- Li5Hf2F13 (C2/m, #12): r2SCAN meta-GGA conduction-band density-of-states effective mass 7.0 mₑ, effective DOS Nc (T = 300 K) 4.7e+20 per cm³, energy distance from the lowest conduction band to the next 0.02 eV, hole effective mass 4.2 mₑ, density of states effective mass of holes 12 mₑ, effective density of states for holes at T = 300 K 9.8e+20 per cm³
- C16H14BrNO2 (P21): r2SCAN+rVV10 conduction-band density-of-states effective mass 4.7 mₑ, effective DOS Nc (T = 300 K) 2.6e+20 per cm³, energy distance from the lowest conduction band to the next 0.26 eV, hole effective mass 42 mₑ, density of states effective mass of holes 16 mₑ, effective density of states for holes at T = 300 K 1.7e+21 per cm³
- CaFeOSe (Pnma, #62): r2SCAN meta-GGA conduction-band density-of-states effective mass 5.2 mₑ, effective DOS Nc (T = 300 K) 3e+20 per cm³, energy separation to the next conduction band of the same spin 0.00 eV, hole effective mass 35 mₑ, density of states effective mass of holes 28 mₑ, effective density of states for holes at T = 300 K 3.7e+21 per cm³
- YGeF7 (P21, #4): r2SCAN meta-GGA conduction-band density-of-states effective mass 0.82 mₑ, effective DOS Nc (T = 300 K) 1.9e+19 per cm³, energy distance from the lowest conduction band to the next 0.77 eV, hole effective mass 28 mₑ, density of states effective mass of holes 21 mₑ, effective density of states for holes at T = 300 K 2.4e+21 per cm³
- Mn2As2O7 (C2/m): r2SCAN+U conduction-band density-of-states effective mass 0.40 mₑ, effective DOS Nc (T = 300 K) 6.4e+18 per cm³, energy separation to the next conduction band of the same spin 1.60 eV, hole effective mass 5.2 mₑ, density of states effective mass of holes 5.6 mₑ, effective density of states for holes at T = 300 K 3.3e+20 per cm³
- Ca2YBiO6 (R-3, #148): r2SCAN meta-GGA conduction-band density-of-states effective mass 0.67 mₑ, effective DOS Nc (T = 300 K) 1.4e+19 per cm³, energy distance from the lowest conduction band to the next 2.86 eV, hole effective mass 2.5 mₑ, density of states effective mass of holes 6.2 mₑ, effective density of states for holes at T = 300 K 3.9e+20 per cm³
- Ca4SnS5 (I4): r2SCAN meta-GGA conduction-band density-of-states effective mass 1.1 mₑ, effective DOS Nc (T = 300 K) 2.7e+19 per cm³, energy distance from the lowest conduction band to the next 0.47 eV, hole effective mass 0.35 mₑ, density of states effective mass of holes 3.1 mₑ, effective density of states for holes at T = 300 K 1.4e+20 per cm³
- K4NaCu3F12 (Im-3m, #229): r2SCAN meta-GGA conduction-band density-of-states effective mass 1.2 mₑ, effective DOS Nc (T = 300 K) 3.4e+19 per cm³, energy separation to the next conduction band of the same spin 0.63 eV, hole effective mass 0.84 mₑ, density of states effective mass of holes 4.0 mₑ, effective density of states for holes at T = 300 K 2e+20 per cm³
- C17H18BrO2P (P-1, #2): r2SCAN+rVV10 conduction-band density-of-states effective mass 4.8 mₑ, effective DOS Nc (T = 300 K) 2.6e+20 per cm³, energy distance from the lowest conduction band to the next 0.02 eV, hole effective mass 14 mₑ, density of states effective mass of holes 8.5 mₑ, effective density of states for holes at T = 300 K 6.2e+20 per cm³
- RbGdCdTe3 (Cmcm, #63): r2SCAN+rVV10 conduction-band density-of-states effective mass 25 mₑ, effective DOS Nc (T = 300 K) 3.2e+21 per cm³, energy separation to the next conduction band of the same spin 0.00 eV, hole effective mass 0.55 mₑ, density of states effective mass of holes 0.81 mₑ, effective density of states for holes at T = 300 K 1.8e+19 per cm³
- RbInSnCl4 (I4mm, #107): r2SCAN+rVV10 conduction-band density-of-states effective mass 2.1 mₑ, effective DOS Nc (T = 300 K) 7.8e+19 per cm³, energy distance from the lowest conduction band to the next 0.00 eV, hole effective mass 0.21 mₑ, density of states effective mass of holes 0.77 mₑ, effective density of states for holes at T = 300 K 1.7e+19 per cm³
- Na2TaNbN4 (P2/m, #10): r2SCAN meta-GGA conduction-band density-of-states effective mass 1.0 mₑ, effective DOS Nc (T = 300 K) 2.5e+19 per cm³, energy distance from the lowest conduction band to the next 0.05 eV, hole effective mass 0.42 mₑ, density of states effective mass of holes 1.5 mₑ, effective density of states for holes at T = 300 K 4.5e+19 per cm³